First-principles data

Formula, Space group, System, Method, Peak figure of merit with holes at 300 K for the calculated lattice
Ga4SiSb2Te, I-42m, -, "derived from AMSET without the carriers' screening of phonons (r2SCAN's bands fitted to HSE06's, with spin-orbit coupling), and from the phonons' Boltzmann equation (r2SCAN+rVV10)", 0.0398
CuCd2GaTe4, I-42m, -, "derived from AMSET without the carriers' screening of phonons (r2SCAN's bands fitted to HSE06's, with spin-orbit coupling), and from the phonons' Boltzmann equation (r2SCAN+rVV10)", 0.071
CdBeSe2, Pna21, -, "derived from AMSET without the carriers' screening of phonons (r2SCAN's bands fitted to HSE06's, with spin-orbit coupling), and from the phonons' Boltzmann equation (r2SCAN+rVV10)", 0.0185
mercury cadmium sulfide (HgCd2S3), Cmc21, "temperature: 300, bands: hse06, carriers: holes, doping: 19", "derived from AMSET without the carriers' screening of phonons (r2SCAN's bands fitted to HSE06's, with spin-orbit coupling), and from the phonons' Boltzmann equation (r2SCAN+rVV10)", 0.1124